Computed values

Q: What does r2SCAN+rVV10 give for monoclinic In2ZrSe3 (#11) (-1.2% biaxial strain in the (010) plane)?
A: The longest In–X distance (X = first-shell neighbor) is 3.474 Å and the out-of-plane strain ε_⊥ for the (010) orientation is 0.386 %.

Task: estimate the r2SCAN meta-GGA result for monoclinic Hf2InTe4 (#10) (+1% uniaxial strain along [010]).
Answer: longest In–X distance (X = first-shell neighbor) 3.455 Å and mean transverse normal strain -0.230 %

Task: estimate the r2SCAN meta-GGA result for In3B2SbAs4 (Imm2).
Answer: longest In–X distance (X = first-shell neighbor) 2.775 Å

Q: What does r2SCAN meta-GGA give for hexagonal InBi (#187) (+1% uniaxial strain along [0001]) (remark: doubtful)?
A: The longest In–X distance (X = first-shell neighbor) is 3.584 Å.